delta-TiH2 in Fm-3m, (111) surface, 7.7 Å film by PBEsol (remark: doubtful: it includes the strain energy of another functional's geometry) -> surface energy 1.58 J/m2